Simulation summary

gaseous SnCl3⁻ (singlet, anion of: tin trichloride) was studied in ωB97X-D3(BJ), where its Sn–Cl distance (center to ligand) equals 2.452 angstrom and its Cl–Sn–Cl valence angle equals 96 deg.
The (N_O + V_O) complex in HfZrO4 (hafnium zirconate) (Pc) (polar orthorhombic phase, Hf and Zr in alternate (001) planes, charge -1, on the O site with 2 Hf at 2.12 to 2.24 Å and 2 Zr at 2.15 to 2.26 Å and the O site with 2 Hf at 2.13 to 2.25 Å and 2 Zr at 2.13 to 2.26 Å, atom: Hf with 5 O at 2.07 to 2.23 Å and 1 N at 2.13 Å, 2.1 Å from the defect) was studied in PBEsol ΔSCF on r²SCAN geometries (remark: such values missed their lab check, which had only other elements; the frozen core may make Hf's shifts 10 to 20% too large), where its Hf 4f binding energy shift with respect to the pristine bulk equals -0.88 eV.
The Sc_Ga defect in wurtzite gallium mononitride (P63mc) was studied in DD-RSH-CAM, where its minimum Sc–N interatomic distance in charge state 0 equals 2.03 angstrom and its off-center displacement of Sc (charge state 0) equals 0.04 angstrom.
Mg on Si's site next to a vacancy of C in 4H-SiC (P63mc) (4H polytype, charge +1, spin 1/2, on the hexagonal site of Si and the quasi-cubic site of C, about C1 symmetry, nucleus: C with 4 Si at 1.88 to 1.89 Å, 2.91 Å from the atom with the most spin, the 2nd highest in isotropic coupling's size of 3 such) was studied in r²SCAN on HSE06 geometries, where its Voronoi spin population of the atom equals 0.046 electrons.
Within r²SCAN with HSE06 band edges + a polaron self-interaction correction, the B_Si defect in hafnon (hafnium(IV) silicate) (under the most favourable growth conditions for the dopant, Δμ_B = -4.8 eV and Δμ_Si = -7.1 eV relative to the elemental phases) (remark: not checked against measurements) is found to have a charge-state 0 formation energy (EF at the VB maximum) of 1.76 eV.
wurtzite AlN with Zn on 16.7% of the cation sites and Zr on 16.7% of the cation sites ((0001) film at -2% biaxial strain, one quasi-random Al32Zn8Zr8N48 cell) was studied in r²SCAN+rVV10, where its cell volume normalised by the number of cation sites equals 22.21 Å3, its axial ratio c/a equals 1.632, its mean wurtzite internal parameter u equals 0.3794 and its average in-plane stress (positive = tensile, negative = compressive) equals -7.3 GPa.
Within r²SCAN+rVV10 in VASP, EtSH adsorbed on bare amorphous InGaZnO4 (non-dissociative adsorption, θ = 0.86 nm⁻²) (remark: not checked against measurements; one small patch, and a learned potential made the glass; at best metastable, as a reacted form is lower in r2SCAN+rVV10) is found to have a ΔE_ads (negative means binding) of -1.19 eV.
An O atom (bonded to 2 In, 1 Ga and 1 Zn; 3.59 Å from the defect) at an O vacancy holding one H (charge +1; as H on metal; the missing O was bonded to 2 In, 1 Ga and 1 Zn; nearest metals In at 2.0 Å, In at 2.2 Å, Zn at 2.5 Å, Ga at 2.8 Å and Zn at 3.6 Å) in a-InGaZnO (In:Ga:Zn = 5:1:3) was studied in r2SCAN meta-GGA (remark: not checked against measurements; a learned potential made the glass; the structure isn't a minimum in HSE06; without the cell's charged background, about 0.2 eV higher per unit of positive charge; with the core hole its sign may differ), where its O 1s binding energy shift without final-state effects, relative to the O average in the defect-free film equals 0.46 eV and its initial-state O 1s core-level binding energy shift relative to the same atom in the defect-free structure equals 0.04 eV.
The Sb_Al defect in Y3Al5O12 garnet (at the 16a Wyckoff position with 6 O nearest neighbours, average distance 1.92 Å) was studied in DD-RSH-CAM, where its minimum Sb–O interatomic distance in charge state +2 equals 1.95 angstrom, its off-center displacement of Sb (charge state +2) equals 0.00 angstrom, its minimum Sb–O interatomic distance in charge state 0 equals 2.21 angstrom and its off-center displacement of Sb (charge state 0) equals 0.00 angstrom.
the isolated neutral O–Xe diatomic system (classical trajectories on the repulsive branch of the lowest potential curve found, at the stated c.m. energy) was studied in scalar-relativistic PBE0 (remark: not checked against measurements), where its momentum-transfer cross section at 100 eV equals 3.18 Å², its momentum-transfer cross section at 300 eV equals 1.93 Å², its momentum-transfer cross section at 1000 eV equals 0.930 Å² and its momentum-transfer cross section at 3000 eV equals 0.425 Å².
Within harmonic transition-state theory on RPBE//rev-vdW-DF2, the reaction Al(acac)I2* → AlI2* + acac* on Al/Ni-terminated NiAl(110) (acac: acetylacetonate) (remark: the path may rise further; only an estimate, as no saddle converged; further bonds break past the saddle; the reactant is unbound in this method, so this means little) is found to have a log10 of the forward rate constant in s⁻¹ at 200 °C of 8.4, a log10 of the forward rate constant in s⁻¹ at 300 °C of 9.2 and a log10 of the forward rate constant in s⁻¹ at 400 °C of 9.8.
Sc3P (scandium phosphide) (Pnma) (r2SCAN-optimized geometry with lattice parameters c < a < b) was studied in r2SCAN meta-GGA, where its ρλ along the a axis at constant λ equals 71.9 ×10⁻¹⁶ Ω m², its ρ₀λ product along b (constant mean free path approximation) equals 42.5 ×10⁻¹⁶ Ω m², its (ρ₀λ)_c, constant mean free path equals 77.3 ×10⁻¹⁶ Ω m² and its ρλ product (constant mean free path, from the direction-averaged conductivity) equals 59.5 ×10⁻¹⁶ Ω m².
Within r²SCAN on r²SCAN+rVV10 geometries, a Zr atom (in C9H17N2Zr; bonded to 2 N and 5 C, and to 2 O of the surface) of the adsorbed product of the step O-H* + ZrCp(NMe2)3 → O-Zr(C5H5)(NMe2)2* + HNMe2 on ZrO2(-111) (monoclinic, hydroxylated, bridging OH at 4.5 nm⁻²) (surface coverage 0.75 nm⁻²) (remark: the product may have lower forms) is found to have an atoms-in-molecules (AIM) charge on Zr in the ground state of 2.36 e, a Bader charge on Zr in the core-hole state, including the charge of the hole of 2.26 e and a Bader electrons gained by the adsorbate upon core-hole creation (overestimates the charge transfer) of 0.39.
the gas-phase ion-pair formation e⁻ + SnCl4(SMe2) → SnCl4⁻ + Me2S⁺ + e⁻ was studied in PBE0-D3(BJ)//ωB97X-D3(BJ) (remark: not checked against measurements), where its thermochemical reaction threshold ΔE(0 K) equals 6.50 eV.
Within DFT (PBEsol), the band of the O-H stretch of OH bonded to Ge (3 modes per cell) at the reacting site before the step O-H* + Hf(NEtMe)4 → O-Hf(NEtMe)3* + HNEtMe on OH/H-terminated Ge(100)-(2×1) (one of each per dimer, all OH on the same side of the dimer row) (in-plane cell area of 1.3 nm²) (remark: not checked against measurements) is found to have an out-of-plane IR intensity per cell of 51 km/mol.
An O atom (bonded to 1 Si at 1.54 Å; 0.0 Å from the defect's centre; 0.7 Å into the amorphous SiO2 from the interface) at an O dangling bond (backed by one Si) (charge -1; 0.7 Å into the amorphous SiO2 from the interface) in a stack of a-SiO2/ML-MoS2 was studied in PBEsol ΔSCF on HSE06+D3(BJ) geometries (remark: atoms' shifts narrowly missed their lab check; one small model of the interface), where its O 1s chemical shift from the average binding energy in the bulk-like region of the amorphous SiO2 in the absence of the defect equals -4.93 eV, its initial-state part of ΔEB(O 1s) w.r.t. the mean EB of interior sites in amorphous SiO2 with the defect absent equals -3.57 eV and its ΔBE(O 1s), final-state component, w.r.t. avg. BE inside defect-free a-SiO2 equals -1.36 eV.